Relaxed structures from a DFT study of interstitial Ni at the Si core of the Frank partial of vacancy type in SiC (P63mc)

They can include metastable forms and reference structures, such as a clean host or a free molecule. Learned potentials proposed many of the starting structures, and made any amorphous part.

The defect in the dipole's cell (C360NiSi360), relaxed in r2SCAN:
721
Lattice="15.9459 -19.0004 0.0069 16.0182 19.0004 0.1043 0 0 12.3107" pbc="T T T"
Si 21.266 -10.885 0.045
Si 19.473 -8.435 0.049
C 14.192 -6.488 0.049
C 21.253 -8.997 0.053
Si 24.799 -8.04 0.067
C 19.479 -6.547 0.071
Si 15.977 -5.931 0.066
Si 21.236 -5.868 0.075
C 16.022 -4.06 0.1
C 21.252 -4.002 0.092
C 10.705 -3.708 0.066
Si 17.784 -3.441 0.103
Si 12.543 -3.336 0.101
Si 22.991 -3.306 0.077
C 17.851 -1.567 0.132
Si 16.114 -0.935 0.148
Si 21.34 -0.914 0.136
C 8.986 2.865 0.118
C 19.477 3.428 0.14
Si 21.235 4.007 0.121
Si 16.021 4.06 0.142
C 10.687 5.606 0.114
Si 7.119 5.747 0.066
C 16.006 5.932 0.117
C 21.272 5.86 0.097
Si 12.456 6.376 0.116
Si 17.766 6.574 0.108
C 7.128 7.654 0.066
C 12.468 8.254 0.096
C 17.767 8.465 0.087
Si 10.66 8.683 0.087
Si 15.991 9.08 0.089
C 10.664 10.564 0.069
C 12.684 -1.511 0.181
Si 10.974 -0.87 0.232
C 16.099 0.93 0.172
C 21.184 0.915 0.207
Si 14.369 1.551 0.196
Si 19.471 1.556 0.174
C 14.283 3.411 0.155
Si 10.729 3.747 0.151
C 11.035 0.918 0.289
Si 9.216 1.024 0.396
Si 6.355 0.229 1.223
C 4.495 -0.358 1.346
C 7.996 -3.319 1.406
C 2.63 -2.903 1.447
Si 4.458 -2.307 1.419
Si 0.8 0.324 1.428
C 25.348 0.471 1.358
C 16.793 -16.752 1.472
C 18.623 -14.2 1.521
C 13.246 -14.03 1.504
Si 15.042 -13.483 1.515
Si 20.41 -13.518 1.548
C 15.048 -11.566 1.544
C 9.732 -11.099 1.52
Si 13.291 -10.818 1.537
C 7.945 -8.389 1.502
Si 11.514 -8.146 1.539
C 6.164 -5.676 1.477
Si 7.969 -5.225 1.462
C 30.911 -0.305 1.543
Si 27.244 0.535 1.481
C 6.35 2.285 1.48
Si 2.671 2.878 1.47
C 20.404 -11.588 1.575
Si 18.61 -10.997 1.562
C 18.598 -9.097 1.581
C 13.267 -8.927 1.554
C 23.925 -8.748 1.604
Si 16.828 -8.458 1.577
Si 22.119 -8.307 1.598
C 16.839 -6.57 1.602
C 22.117 -6.439 1.612
C 11.517 -6.265 1.556
Si 18.603 -5.943 1.612
Si 13.336 -5.832 1.59
Si 23.868 -5.711 1.605
C 18.632 -4.072 1.638
C 13.392 -3.983 1.635
C 23.843 -3.892 1.61
Si 15.175 -3.418 1.646
Si 20.38 -3.426 1.631
Si 9.814 -3.011 1.608
Si 25.488 -2.954 1.605
C 29.117 -2.934 1.575
C 20.445 -1.568 1.649
Si 24.229 -1.051 1.576
C 27.395 2.535 1.571
Si 29.21 3.035 1.58
Si 8.037 3.308 1.631
Si 23.889 3.777 1.587
C 8.03 5.219 1.618
C 23.936 5.632 1.597
Si 25.758 6.003 1.606
Si 9.777 6.098 1.645
Si 20.411 6.509 1.639
C 9.798 7.982 1.629
Si 7.983 8.374 1.607
C 15.123 8.424 1.632
C 20.417 8.39 1.62
Si 23.995 8.721 1.611
Si 13.329 8.943 1.63
Si 18.654 9.078 1.623
C 13.32 10.842 1.61
C 18.642 10.976 1.606
Si 11.511 11.301 1.605
Si 22.202 11.414 1.602
Si 16.858 11.633 1.605
C 11.498 13.216 1.595
C 16.843 13.555 1.586
Si 13.22 14.089 1.587
Si 18.64 14.173 1.578
Si 14.979 16.755 1.561
C 15.267 -1.553 1.69
Si 13.54 -0.915 1.718
Si 18.694 -0.936 1.673
C 13.556 0.927 1.749
C 18.643 0.929 1.713
Si 16.919 1.565 1.711
Si 21.961 1.569 1.737
C 11.673 3.322 1.702
C 16.879 3.442 1.685
C 22.079 3.382 1.664
Si 13.402 3.991 1.691
Si 18.624 4.063 1.677
C 13.369 5.842 1.659
C 18.635 5.936 1.65
Si 15.122 6.538 1.653
C 9.945 -1.18 1.8
Si 11.818 1.507 1.803
C 8.76 -0.07 2.044
C 7.28 -0.561 2.611
Si 7.179 -2.511 2.9
Si 3.571 0.305 2.919
C 14.061 -16.687 3.011
Si 15.888 -16.095 3.017
C 15.923 -14.169 3.05
Si 12.401 -13.283 3.048
Si 8.847 -7.85 3.041
C 8.831 -5.951 3.019
Si 5.312 -4.949 3.008
C 5.345 -3.005 2.969
C 1.727 -0.325 2.958
Si 24.761 1.281 2.95
C 3.592 2.237 3.001
Si 5.407 2.908 3.027
Si 17.72 -13.554 3.064
C 17.721 -11.636 3.095
C 12.393 -11.374 3.072
Si 15.947 -10.967 3.088
Si 21.266 -10.886 3.123
Si 10.64 -10.568 3.062
C 15.936 -9.073 3.109
C 21.252 -8.998 3.131
C 10.601 -8.677 3.071
Si 14.178 -8.365 3.101
Si 19.472 -8.438 3.127
Si 24.8 -8.041 3.144
C 19.475 -6.552 3.149
C 14.192 -6.487 3.127
C 24.801 -6.171 3.144
Si 15.978 -5.931 3.145
Si 10.659 -5.572 3.095
Si 26.522 -5.263 3.139
C 10.705 -3.708 3.143
C 26.496 -3.331 3.135
Si 28.169 -2.331 3.111
C 23.133 -1.522 3.147
C 28.102 -0.265 3.058
Si 29.986 0.358 3.081
C 24.752 3.109 3.106
Si 26.592 3.358 3.12
C 5.386 4.871 3.08
C 26.624 5.269 3.141
Si 7.119 5.747 3.144
Si 23.076 6.321 3.142
C 7.128 7.654 3.143
C 23.077 8.198 3.147
C 10.664 10.563 3.146
C 21.304 10.845 3.143
C 15.975 10.982 3.148
Si 14.175 11.553 3.145
Si 19.539 11.585 3.141
C 14.149 13.494 3.128
C 19.529 13.506 3.121
Si 15.931 14.188 3.122
C 15.909 16.117 3.102
Si 17.732 16.75 3.088
Si 21.229 -5.876 3.154
C 16.023 -4.06 3.18
C 21.236 -4.011 3.174
Si 17.786 -3.441 3.185
Si 22.982 -3.354 3.156
Si 12.544 -3.336 3.179
C 17.858 -1.565 3.22
Si 21.215 -0.997 3.222
Si 16.117 -0.934 3.232
Ni 22.935 0.36 3.182
C 8.986 2.865 3.196
C 14.284 3.411 3.235
C 19.467 3.429 3.221
Si 10.729 3.747 3.229
Si 21.233 3.986 3.215
Si 16.021 4.059 3.224
C 10.687 5.605 3.192
C 21.273 5.847 3.18
C 16.006 5.932 3.196
Si 12.456 6.376 3.194
Si 17.767 6.573 3.188
C 12.468 8.254 3.174
C 17.767 8.465 3.166
Si 10.66 8.682 3.165
Si 21.322 8.954 3.155
Si 15.991 9.079 3.167
C 12.684 -1.511 3.26
Si 10.974 -0.87 3.31
C 16.105 0.932 3.261
C 21.108 0.902 3.311
Si 14.372 1.551 3.279
Si 19.451 1.56 3.271
C 11.035 0.918 3.368
Si 9.216 1.024 3.473
Si 6.355 0.229 4.301
C 4.495 -0.358 4.424
Si 7.969 -5.225 4.54
C 7.996 -3.319 4.484
C 2.63 -2.903 4.525
Si 4.458 -2.307 4.497
Si 0.801 0.324 4.508
C 25.42 0.436 4.539
Si 2.672 2.878 4.549
C 16.794 -16.751 4.551
C 18.624 -14.199 4.599
C 13.249 -14.028 4.582
Si 15.044 -13.482 4.594
Si 20.41 -13.518 4.627
C 15.049 -11.565 4.622
C 9.733 -11.097 4.598
Si 18.61 -10.997 4.641
Si 13.292 -10.818 4.616
C 13.267 -8.927 4.634
C 7.945 -8.388 4.579
Si 11.514 -8.147 4.617
C 11.517 -6.265 4.634
C 6.164 -5.676 4.555
C 30.912 -0.305 4.625
Si 27.286 0.526 4.612
C 6.35 2.285 4.557
Si 14.981 16.755 4.639
C 20.404 -11.588 4.653
C 18.598 -9.098 4.66
C 23.926 -8.748 4.682
Si 16.829 -8.458 4.656
Si 22.118 -8.309 4.676
C 16.839 -6.57 4.681
C 22.116 -6.442 4.69
Si 18.604 -5.943 4.692
Si 13.336 -5.832 4.669
Si 23.868 -5.722 4.688
C 18.633 -4.071 4.72
C 13.392 -3.983 4.714
C 23.846 -3.906 4.691
Si 15.175 -3.418 4.725
Si 20.382 -3.425 4.729
Si 9.813 -3.011 4.686
Si 25.498 -2.987 4.677
C 29.118 -2.935 4.653
Si 24.261 -1.094 4.673
C 27.404 2.537 4.652
Si 29.215 3.037 4.661
Si 8.036 3.308 4.709
C 22.099 3.354 4.746
Si 23.894 3.789 4.657
C 8.03 5.219 4.696
C 23.94 5.639 4.67
C 13.369 5.842 4.738
C 18.637 5.935 4.731
Si 25.761 6.007 4.683
Si 9.777 6.098 4.723
Si 15.122 6.538 4.732
Si 20.413 6.507 4.717
C 9.798 7.982 4.706
Si 7.983 8.374 4.685
C 15.122 8.424 4.71
C 20.417 8.389 4.698
Si 23.995 8.722 4.687
Si 13.329 8.943 4.708
Si 18.655 9.077 4.701
C 13.32 10.842 4.688
C 18.642 10.975 4.684
Si 11.511 11.3 4.683
Si 22.202 11.414 4.68
Si 16.859 11.633 4.683
C 11.497 13.216 4.673
C 16.843 13.555 4.664
Si 13.22 14.088 4.665
Si 18.64 14.173 4.656
C 15.266 -1.554 4.77
C 20.448 -1.565 4.786
Si 13.54 -0.915 4.797
Si 18.698 -0.935 4.774
C 13.555 0.927 4.829
C 18.656 0.929 4.82
Si 16.928 1.564 4.806
C 11.673 3.322 4.78
C 16.883 3.441 4.767
Si 13.403 3.991 4.77
Si 18.629 4.06 4.76
C 9.944 -1.18 4.878
Si 11.818 1.507 4.882
Si 22.16 1.516 4.914
C 8.759 -0.07 5.121
C 7.279 -0.561 5.688
C 5.345 -3.005 6.046
Si 7.179 -2.511 5.978
C 1.727 -0.325 6.037
Si 3.571 0.305 5.997
Si 24.551 1.264 5.972
C 14.06 -16.689 6.092
Si 15.887 -16.095 6.097
C 15.923 -14.17 6.128
Si 17.72 -13.555 6.143
Si 12.391 -13.294 6.125
C 12.387 -11.381 6.15
Si 10.639 -10.568 6.14
C 10.6 -8.677 6.149
Si 8.846 -7.85 6.118
C 8.83 -5.951 6.097
Si 5.312 -4.948 6.086
C 3.592 2.237 6.079
Si 5.407 2.908 6.105
C 17.721 -11.636 6.173
Si 15.947 -10.968 6.167
Si 21.266 -10.886 6.201
C 15.936 -9.073 6.188
C 21.253 -8.998 6.21
Si 14.178 -8.365 6.18
Si 19.473 -8.436 6.206
Si 24.8 -8.044 6.224
C 14.193 -6.488 6.206
C 19.48 -6.549 6.227
C 24.803 -6.174 6.226
Si 15.978 -5.931 6.223
Si 21.236 -5.871 6.233
Si 10.658 -5.572 6.173
Si 26.524 -5.267 6.22
C 10.705 -3.708 6.221
Si 22.996 -3.323 6.227
C 26.499 -3.334 6.216
Si 28.175 -2.335 6.192
C 23.163 -1.428 6.218
C 28.123 -0.271 6.157
Si 29.994 0.355 6.172
C 24.713 3.091 6.185
Si 26.566 3.327 6.197
C 5.386 4.871 6.158
C 26.609 5.25 6.218
Si 7.119 5.747 6.222
Si 23.078 6.326 6.218
C 7.129 7.654 6.221
C 23.078 8.201 6.224
C 17.767 8.465 6.244
Si 10.661 8.682 6.243
Si 21.322 8.954 6.232
Si 15.991 9.079 6.245
C 10.665 10.563 6.224
C 21.305 10.845 6.221
C 15.975 10.982 6.225
Si 14.175 11.553 6.223
Si 19.539 11.586 6.219
C 14.149 13.494 6.206
C 19.529 13.506 6.199
Si 15.931 14.187 6.2
C 15.909 16.116 6.18
Si 17.732 16.75 6.166
C 16.022 -4.061 6.258
C 21.254 -4.005 6.254
Si 17.784 -3.44 6.265
Si 12.543 -3.337 6.257
C 17.852 -1.567 6.305
C 12.682 -1.511 6.337
Si 16.115 -0.936 6.314
Si 21.362 -0.916 6.3
C 16.104 0.929 6.343
C 8.985 2.865 6.273
C 14.285 3.411 6.314
C 19.492 3.422 6.296
Si 10.728 3.747 6.307
Si 21.251 3.986 6.286
Si 16.023 4.059 6.302
C 10.687 5.606 6.27
C 21.278 5.847 6.255
C 16.006 5.932 6.275
Si 12.455 6.376 6.272
Si 17.767 6.573 6.266
C 12.468 8.254 6.251
Si 10.973 -0.87 6.387
C 11.033 0.918 6.445
C 21.277 0.914 6.421
Si 19.531 1.55 6.351
Si 14.372 1.551 6.359
Si 9.215 1.024 6.551
Si 6.355 0.229 7.378
C 4.495 -0.358 7.502
C 16.793 -16.752 7.63
C 6.164 -5.676 7.632
Si 7.968 -5.225 7.618
C 7.996 -3.319 7.562
C 2.631 -2.903 7.602
Si 4.458 -2.307 7.574
Si 0.803 0.323 7.588
C 25.288 0.448 7.555
C 6.35 2.285 7.635
Si 2.671 2.878 7.627
C 18.623 -14.2 7.677
C 13.24 -14.036 7.66
Si 15.038 -13.487 7.671
Si 20.41 -13.518 7.705
C 15.045 -11.569 7.7
C 20.404 -11.589 7.731
C 9.733 -11.099 7.675
Si 18.61 -10.996 7.719
Si 13.288 -10.822 7.694
C 18.599 -9.097 7.738
C 13.266 -8.93 7.711
Si 16.83 -8.457 7.733
C 7.945 -8.388 7.657
Si 11.513 -8.147 7.695
C 11.516 -6.266 7.712
Si 13.336 -5.832 7.746
C 29.119 -2.936 7.734
Si 24.231 -1.107 7.727
C 30.916 -0.306 7.708
Si 27.216 0.526 7.661
C 27.379 2.52 7.729
Si 29.201 3.027 7.738
Si 23.883 3.798 7.739
C 23.936 5.644 7.748
C 16.843 13.555 7.742
Si 13.221 14.087 7.744
Si 18.64 14.173 7.733
Si 14.981 16.754 7.719
C 23.925 -8.749 7.761
Si 22.119 -8.308 7.754
C 16.842 -6.567 7.759
C 22.119 -6.44 7.769
Si 18.608 -5.938 7.769
Si 23.867 -5.714 7.765
C 18.643 -4.065 7.795
C 13.391 -3.984 7.791
C 23.846 -3.895 7.767
Si 15.174 -3.419 7.802
Si 20.394 -3.406 7.797
Si 9.813 -3.012 7.763
Si 25.5 -2.979 7.76
C 15.263 -1.556 7.848
C 20.486 -1.544 7.831
Si 18.724 -0.938 7.839
Si 8.036 3.308 7.787
C 16.891 3.439 7.841
C 22.096 3.356 7.83
Si 13.402 3.992 7.847
Si 18.638 4.055 7.833
C 8.03 5.219 7.773
C 13.368 5.843 7.815
C 18.639 5.931 7.806
Si 25.758 6.003 7.76
Si 9.776 6.098 7.801
Si 15.122 6.538 7.809
Si 20.415 6.507 7.792
C 9.798 7.982 7.784
Si 7.983 8.374 7.763
C 15.122 8.424 7.788
C 20.418 8.389 7.774
Si 23.995 8.722 7.765
Si 13.328 8.943 7.786
Si 18.655 9.077 7.778
C 13.32 10.842 7.765
C 18.642 10.976 7.761
Si 11.511 11.299 7.761
Si 22.202 11.414 7.757
Si 16.859 11.633 7.76
C 11.498 13.215 7.753
Si 13.537 -0.916 7.875
C 13.551 0.926 7.905
C 18.687 0.927 7.882
Si 16.947 1.562 7.872
C 11.672 3.322 7.857
C 9.943 -1.18 7.955
Si 11.815 1.507 7.959
Si 22.169 1.508 8.003
C 8.758 -0.07 8.199
C 7.279 -0.562 8.766
Si 24.489 1.27 9.022
C 5.346 -3.005 9.124
Si 7.178 -2.512 9.056
C 1.73 -0.326 9.114
Si 3.572 0.305 9.075
C 14.051 -16.692 9.167
Si 15.882 -16.098 9.173
C 15.919 -14.172 9.205
Si 17.718 -13.556 9.22
Si 12.387 -13.298 9.203
C 12.386 -11.384 9.228
Si 15.945 -10.969 9.244
Si 10.639 -10.57 9.217
C 10.6 -8.678 9.227
Si 8.846 -7.851 9.196
C 8.83 -5.951 9.175
Si 5.312 -4.949 9.164
C 28.076 -0.272 9.218
Si 29.976 0.355 9.241
C 3.592 2.237 9.157
Si 5.407 2.907 9.183
C 5.386 4.871 9.236
Si 17.733 16.749 9.244
C 17.72 -11.637 9.25
Si 21.266 -10.886 9.279
C 15.936 -9.073 9.265
C 21.253 -8.998 9.287
Si 14.178 -8.366 9.257
Si 19.474 -8.435 9.283
Si 24.799 -8.04 9.302
C 14.193 -6.488 9.282
C 19.48 -6.547 9.305
C 24.801 -6.169 9.304
Si 15.979 -5.93 9.3
Si 21.236 -5.867 9.309
Si 10.658 -5.572 9.25
Si 26.523 -5.266 9.299
C 16.025 -4.06 9.334
C 21.252 -4.001 9.328
C 10.704 -3.709 9.299
Si 17.788 -3.439 9.338
Si 12.542 -3.337 9.334
Si 22.991 -3.317 9.304
C 26.496 -3.336 9.296
Si 28.165 -2.335 9.268
C 23.151 -1.419 9.287
C 24.701 3.091 9.26
Si 26.551 3.322 9.276
C 26.605 5.245 9.296
C 10.687 5.606 9.348
Si 7.119 5.747 9.3
C 21.276 5.849 9.332
C 16.007 5.932 9.35
Si 23.076 6.328 9.296
Si 12.455 6.377 9.349
Si 17.767 6.573 9.341
C 7.128 7.654 9.299
C 23.078 8.202 9.302
C 12.468 8.255 9.329
C 17.768 8.464 9.32
Si 10.66 8.683 9.32
Si 21.322 8.956 9.309
Si 15.991 9.079 9.322
C 10.664 10.564 9.302
C 21.304 10.846 9.298
C 15.975 10.982 9.303
Si 14.175 11.552 9.301
Si 19.539 11.586 9.297
C 14.15 13.493 9.284
C 19.529 13.506 9.276
Si 15.931 14.186 9.278
C 15.91 16.115 9.258
C 17.862 -1.567 9.371
C 12.68 -1.512 9.415
Si 16.121 -0.936 9.384
Si 21.352 -0.914 9.376
C 16.105 0.929 9.407
Si 14.373 1.551 9.429
Si 19.526 1.551 9.429
C 8.985 2.865 9.351
C 14.286 3.411 9.389
C 19.488 3.423 9.376
Si 10.728 3.747 9.384
Si 21.247 3.988 9.364
Si 16.024 4.058 9.376
Si 10.972 -0.87 9.465
C 11.032 0.918 9.523
C 21.264 0.917 9.498
Si 9.214 1.024 9.628
Si 6.355 0.229 10.457
C 7.996 -3.319 10.639
C 4.496 -0.358 10.58
C 25.26 0.461 10.617
C 16.792 -16.753 10.705
C 13.238 -14.037 10.737
Si 15.037 -13.488 10.748
C 7.945 -8.389 10.735
C 6.164 -5.676 10.71
Si 7.968 -5.225 10.695
C 2.631 -2.903 10.68
Si 4.458 -2.307 10.652
Si 0.801 0.323 10.661
Si 27.196 0.529 10.734
C 6.35 2.284 10.713
Si 2.671 2.878 10.704
C 18.623 -14.2 10.754
Si 20.41 -13.518 10.782
C 15.044 -11.569 10.777
C 20.403 -11.589 10.808
C 9.732 -11.1 10.753
Si 18.61 -10.996 10.796
Si 13.288 -10.822 10.771
C 18.598 -9.096 10.815
C 13.266 -8.93 10.788
C 23.925 -8.748 10.838
Si 16.83 -8.457 10.81
Si 22.119 -8.307 10.831
Si 11.513 -8.147 10.772
C 16.842 -6.568 10.836
C 22.118 -6.438 10.845
C 11.517 -6.266 10.789
Si 18.608 -5.938 10.846
Si 13.336 -5.832 10.823
Si 23.865 -5.708 10.842
C 23.842 -3.886 10.846
Si 9.813 -3.012 10.841
Si 25.497 -2.972 10.838
C 29.116 -2.935 10.809
Si 24.223 -1.099 10.798
C 30.911 -0.307 10.777
C 27.373 2.519 10.805
Si 29.197 3.026 10.815
Si 23.88 3.798 10.817
C 23.934 5.644 10.826
Si 25.757 6.002 10.839
Si 7.983 8.374 10.84
Si 23.995 8.721 10.843
C 13.32 10.842 10.843
C 18.642 10.976 10.839
Si 11.511 11.3 10.839
Si 22.202 11.414 10.835
Si 16.859 11.633 10.838
C 11.497 13.216 10.831
C 16.843 13.555 10.819
Si 13.22 14.087 10.82
Si 18.64 14.172 10.811
Si 14.979 16.754 10.794
C 18.641 -4.065 10.872
C 13.392 -3.983 10.868
Si 15.174 -3.419 10.877
Si 20.392 -3.407 10.872
C 15.264 -1.555 10.92
C 20.479 -1.547 10.905
Si 13.538 -0.915 10.949
Si 18.716 -0.939 10.912
C 18.656 0.926 10.943
Si 16.929 1.563 10.941
Si 8.036 3.308 10.864
C 11.673 3.322 10.934
C 16.884 3.44 10.917
C 22.09 3.361 10.91
Si 13.402 3.991 10.923
Si 18.63 4.06 10.907
C 8.03 5.219 10.851
C 13.369 5.843 10.892
C 18.637 5.935 10.882
Si 9.776 6.098 10.878
Si 15.122 6.538 10.886
Si 20.412 6.512 10.867
C 9.798 7.982 10.862
C 15.122 8.424 10.865
C 20.417 8.393 10.851
Si 13.329 8.943 10.863
Si 18.654 9.078 10.855
C 9.944 -1.18 11.033
C 13.553 0.927 10.979
Si 11.816 1.507 11.035
Si 22.148 1.514 11.074
C 8.759 -0.07 11.277
C 7.28 -0.561 11.844
Si 7.179 -2.511 12.134
Si 24.489 1.275 12.113
C 14.056 -16.69 12.242
Si 15.885 -16.097 12.249
Si 5.313 -4.949 12.241
C 5.346 -3.005 12.202
C 1.727 -0.325 12.19
Si 3.571 0.305 12.152
C 3.592 2.237 12.234
C 15.921 -14.171 12.282
Si 17.719 -13.555 12.296
Si 12.388 -13.295 12.281
C 17.72 -11.636 12.327
C 12.387 -11.382 12.306
Si 15.946 -10.968 12.32
Si 10.639 -10.569 12.295
C 15.936 -9.073 12.341
C 10.6 -8.678 12.305
Si 14.178 -8.365 12.333
Si 8.846 -7.85 12.274
C 8.831 -5.951 12.252
Si 10.658 -5.572 12.328
Si 28.167 -2.333 12.343
C 28.099 -0.271 12.281
Si 29.983 0.355 12.311
Si 5.407 2.907 12.26
C 24.704 3.094 12.335
C 5.386 4.871 12.313
C 15.909 16.116 12.335
Si 17.732 16.75 12.321
C 24.801 -6.17 12.377
Si 26.522 -5.261 12.376
C 26.494 -3.331 12.374
C 23.15 -1.4 12.371
Si 26.555 3.325 12.354
C 26.607 5.248 12.374
Si 23.077 6.324 12.377
C 23.078 8.2 12.382
Si 21.322 8.954 12.388
C 21.304 10.845 12.377
C 15.975 10.982 12.381
Si 14.175 11.553 12.378
Si 19.539 11.585 12.375
C 14.15 13.494 12.361
C 19.529 13.505 12.354
Si 15.931 14.187 12.355
